At the r2SCAN-D4//ωB97X-D3(BJ) level, the reactant complex of the gas-phase abstraction Ru(CH2CHCHCH2)(PhEt) + Cl → Ru(cyclo[C(CH2CH2)CHCHCHCHCH])(CH2CHCHCH2) + HCl (doublet; PhEt: ethylbenzene) (remark: not checked against measurements) shows an enthalpy minus the summed enthalpies of the isolated reactants, all at 298 K of -181.7 kJ mol⁻¹.

According to DFT-PBEsol, perovskite-structured BaSnO3 ((110)-oriented film under 0% biaxial strain, space group C2/m) (remark: not checked against measurements; its symmetry isn't settled) has an energy cost of straining the stress-free cell of 0.0 meV per formula unit and an average in-plane stress σ_avg (> 0 for tension) of 0.0 GPa.

According to LC-ωPBE-D3(BJ)/SMD//B3LYP-D4, the aqueous cleavage of the Hf-N bond of Hf(NH2)3-NHHf(NH2)3 (a cluster model of a nitrogen-rich nitride of Hf) by acid hydrolysis with H3O⁺ (3 extra explicit H2O, [etchant] = 1 M, hydrolysis pathway) (remark: this method missed its lab check; the metal has fewer neighbors than in many solids, so may react far more easily than its film; the metal may hold too few waters; ωB97M-V's barriers on metals are below measured ones; forms with a further bridge, which can be much lower, were left out) has a Gibbs free energy barrier at 25 °C (largest rise from the reactants or any preceding minimum) of 35.9 kJ mol⁻¹ and a log10 k (Eyring, per bond, k in s⁻¹, 25 °C, 1 M etchant) of 6.5.

At the ωB97X-D3(BJ) level, the vapor-phase conversion of Ni(CH2CHCH2)2 and AlH3 into NiH(CH2CHCH2) and AlH2(CH2CHCH2) by exchange of ligands shows a S(TS) − ΣS(isolated starting reactants) at 298 K and 1 bar for step 2 of 2 on the singlet path of -158.9 J/(mol K) and a zero-point energy contribution to the transition-state enthalpy relative to the separated reactants (singlet pathway, step 2 of 2) of 14.0 kJ mol⁻¹.

According to DFT-PBEsol, parkerite-type Pd3Bi2Se2 (r2SCAN-relaxed structure, c < b < a) has a mean Fermi velocity v_F of 6.09 ×10⁵ m/s.

According to B3LYP-D4/C-PCM, the third transition state in the aqueous cleavage of the Si-Ge bond of Si(OSiH3)(GeH3)2-GeH3 (a cluster model of SiGe under its native oxide) by OH⁻ (3 further explicit waters, etchant at 1 mol/L, associative path; at this point: H transfer) has a length of the Si–Ge bond to the leaving group of 4.049 Å and a magnitude of the imaginary wavenumber of 1346 cm^-1.

According to r2SCAN+rVV10, layered hexagonal (held flat) Al0.75Sc0.25N with B on 8.33% of the cation sites (clamped to the wurtzite phase's (0001) plane at +3% biaxial strain, one quasi-random Al32Sc12B4N48 cell) has a mean net Bader charge of Al of 2.51 e, a mean net Bader charge of B of 2.23 e, a mean net Bader charge of Sc of 1.88 e and a mean net Bader charge of N of -2.33 e.

At the ωB97M-V//ωB97X-D3(BJ) level, electron-impact cracking of TiBr3 gas to TiBr2⁺ + Br + 2e⁻ (remark: not checked against measurements) shows a thermochemical threshold at 0 K of 11.66 eV.